{"compound": "B2 ScCd", "space_group": "Pm-3m", "method": "PBEsol, quasi-harmonic to first order", "average linear thermal expansion coefficient at 300 K (PBEsol) [×10⁻⁶ K⁻¹]": 12.6, "PBEsol mean coefficient of linear thermal expansion (CLTE) between 300 and 1000 K [×10⁻⁶ K⁻¹]": 13.0, "average Grüneisen parameter at 300 K (PBEsol)": 1.45}
{"compound": "GaPO4", "space_group": "I-4", "method": "DFT-r2SCAN", "highest zone-centre vibrational wavenumber excluding the longitudinal-optical (LO) shift [1/cm]": 1063, "strongest Raman mode frequency [1/cm]": 404, "Raman scattering efficiency of the strongest peak above 50 cm⁻¹ [10⁻⁹ per cm and steradian]": 84.7, "Raman efficiency summed over all non-longitudinal modes above 50 cm⁻¹ [10⁻⁹ per cm and steradian]": 156.2, "integrated intensity of the strongest Raman peak relative to the total above 50 cm⁻¹ (LO modes excluded) [%]": 54}
{"compound": "cotunnite-type SnCl2", "measured": "formation enthalpy = -325.1 kJ/mol (298 K)", "method": "r²SCAN+rVV10", "enthalpy of formation [eV atom⁻¹]": -1.19}
{"compound": "SrCd2O3 (strontium cadmium oxide)", "space_group": "R3m", "method": "DFT-r2SCAN", "enthalpy of formation [eV atom⁻¹]": -1.74}
{"compound": "NaLiTe (sodium lithium telluride)", "space_group": "Pnma", "method": "r²SCAN+rVV10", "pressure coefficient of the mean refractive index [10⁻³ per GPa]": 9.29, "highest photoelastic stress coefficient [per TPa]": 13.2, "maximum M2 (longitudinal acoustic mode) [10⁻¹⁵ s³/kg]": 3.71, "largest Brillouin scattering figure of merit n⁷p²/ρv [10⁻⁹ m² s/kg]": 120}
{"compound": "Ac3Cu2Ge4 (actinium copper germanide)", "space_group": "C2/m", "system": "(40-1) slab", "method": "DFT-r2SCAN", "E_vac − EF [eV]": 3.30}
{"compound": "perovskite-type InSc3B", "method": "linear response in PBEsol", "electron-phonon coupling constant λ": 0.69}
{"compound": "CsScI3 (cesium scandium iodide)", "space_group": "P63/mmc", "method": "vdW-DF-cx", "enthalpy of formation [eV atom⁻¹]": -1.38}
{"compound": "intermetallic Pd2PtGa6", "space_group": "P-3m1", "method": "DFT-r2SCAN", "cell volume per atom [Å³ per atom]": 17.3}
{"compound": "WReB (tungsten rhenium boride)", "space_group": "Ima2", "method": "anisotropic Eliashberg theory in PBEsol", "critical temperature within the anisotropic Migdal–Eliashberg formalism [K]": 6.1}
{"compound": "CuSi2P3", "space_group": "Cmc21", "method": "a calculation of effective masses (r²SCAN on HSE06+D3's structure, without spin-orbit coupling)", "average effective mass of holes [mₑ]": 0.69, "conduction-band density of states effective mass [mₑ]": 1.37, "effective electron mass mn* in the direction of lowest mass [mₑ]": 0.36, "electron effective mass in the heaviest direction [mₑ]": 0.44, "splitting between the lowest and next conduction bands at the conduction band minimum [eV]": 0.04, "m*_DOS,h [mₑ]": 1.26}
{"compound": "RbTaO4H2", "space_group": "Ama2", "method": "DFT-r2SCAN", "cell volume per atom [Å³ per atom]": 13.6}
{"compound": "ordered Ba0.5Ca0.5Ni2P2", "space_group": "P4/mmm", "method": "DFT-r2SCAN", "solar absorptivity of a planar surface [%]": 44, "LSPR quality factor −ε′/ε″ (λ = 800 nm)": 1.01, "reflectivity at 800 nm [%]": 63, "visible light transmittance of a film 10 nm thick [%]": 42, "reflectance contrast between polarisations at 800 nm [points]": 19}
{"compound": "CaNi2As2 (calcium nickel arsenide)", "space_group": "I4/mmm", "method": "DFT-r2SCAN", "mean imaginary relative permittivity ε″ due to interband transitions in the 800–2500 nm range": 17.6, "⟨σ_abs⟩/V over the 700–1350 nm band for a small sphere in H₂O [μm² per μm³]": 8.3, "⟨σ_abs⟩/V over the 400–700 nm band for a small sphere in H₂O [μm² per μm³]": 23.5}
{"compound": "Na3TlF6 (sodium thallium fluoride)", "space_group": "R3", "method": "r²SCAN+rVV10", "remark": "without LO-TO splitting", "highest-frequency Γ mode without LO–TO splitting [1/cm]": 455}
{"compound": "wolframite-type TaScO4", "space_group": "P2/c", "method": "Boltzmann equation in PBEsol", "average lattice thermal conductivity at 300 K from the Boltzmann transport equation (PBEsol) [W/m-K]": 8.38}
{"compound": "Sr3Ga2TiO8 (strontium gallium titanium oxide)", "space_group": "P21", "method": "DFT-r2SCAN", "calculated bandgap energy [eV]": 3.56}
{"compound": "ZnGa3As4 (zinc gallium arsenide)", "space_group": "P-43m", "method": "DFT-r2SCAN", "total magnetic moment per atom [Bohr magnetons per atom]": 0.00}
{"compound": "intermetallic LiBaSn3", "space_group": "Cmcm", "method": "DFT-r2SCAN", "total magnetic moment per atom [Bohr magnetons per atom]": 0.00}
{"compound": "WCo2P3 (tungsten cobalt phosphide)", "space_group": "P-6m2", "method": "DFT-r2SCAN", "cell volume per atom [Å³ per atom]": 12.6}
{"compound": "ordered InTeI0.5Cl0.5", "space_group": "Pm", "method": "r²SCAN+rVV10", "total magnetic moment per atom [Bohr magnetons per atom]": 0.00}
{"compound": "MoRbO3F", "space_group": "P2/m", "method": "DFT (LDA)", "calculated density [g/cm^3]": 4.29}
{"compound": "intermetallic Ga4Al6Sn", "space_group": "I4/mmm", "method": "DFT-r2SCAN", "total magnetic moment per atom [Bohr magnetons per atom]": 0.00}
{"compound": "MoHg5Se2 (molybdenum mercury selenide)", "space_group": "P-3m1", "method": "r²SCAN+rVV10", "total magnetic moment per atom [Bohr magnetons per atom]": 0.00}
{"compound": "full-Heusler SnNi2Lu", "method": "r²SCAN, from the optical spectrum", "ħω_p (Drude) [eV]": 4.06}
{"compound": "NiZrSe2 (nickel zirconium selenide)", "space_group": "P3m1", "system": "compare: mixture", "method": "BEEF-vdW", "BEEF-vdW formation energy [eV atom⁻¹]": -0.917, "formation energy uncertainty from the BEEF-vdW ensemble [eV atom⁻¹]": 0.110, "spread of ΔE = E − E(competing-phase mixture) [meV/atom]": 58, "share of ensemble functionals that energetically favor it over the mixture of competing phases [%]": 7}
{"compound": "YSb7 (yttrium antimonide)", "space_group": "Pm-3m", "method": "DFT-PBE", "calculated density [g/cm^3]": 6.36, "signed distance to the hull of all other phases (positive above) [meV/atom]": 135, "cohesive energy of the solid [eV atom⁻¹]": 3.04, "D(EF) [per eV per atom]": 0.57}
{"compound": "Y2ZrO5 (yttrium zirconium oxide)", "space_group": "P21/c", "method": "a learned potential, harmonic, on a structure that the potential relaxed and DFT didn't", "lowest zone-center optical phonon frequency (MLIP, imaginary shown as negative) [1/cm]": 82, "ω_max(Γ) (MLIP, no LO-TO splitting) [1/cm]": 759, "lowest phonon frequency at cell-doubling wavevectors from a machine-learning potential (negative if imaginary) [1/cm]": 50, "frequency of the most unstable phonon mode with a machine-learned interatomic potential (negative, or 0 if all modes are stable) [1/cm]": 0, "highest phonon frequency from a machine-learned interatomic potential [1/cm]": 791, "mean phonon frequency ⟨ω⟩ (MLIP) [1/cm]": 339}
{"compound": "intermetallic LiIrAl2", "space_group": "Fm-3m", "method": "DFT-r2SCAN", "calculated density [g/cm^3]": 7.78, "signed distance to the hull of all other phases (positive above) [meV/atom]": -30, "cohesive energy of the solid [eV atom⁻¹]": 4.75, "D(EF) [per eV per atom]": 0.37}
{"compound": "InTa2S4 (indium tantalum sulfide)", "space_group": "Pmm2", "method": "DFT-r2SCAN", "calculated density [g/cm^3]": 6.50, "signed distance to the hull of all other phases (positive above) [meV/atom]": 18, "cohesive energy of the solid [eV atom⁻¹]": 5.39, "D(EF) [per eV per atom]": 0.36}
{"compound": "ZnSe2C2N2", "space_group": "Fdd2", "method": "DFT-HSE06", "calculated bandgap energy [eV]": 4.89}
{"compound": "ordered ZrSe1.5S0.5", "space_group": "R-3m", "method": "r²SCAN with independent particles and r²SCAN's gap, where absorption reaches 1 per μm", "photon energy at which the absorption coefficient reaches 1 μm⁻¹ [eV]": 0.64}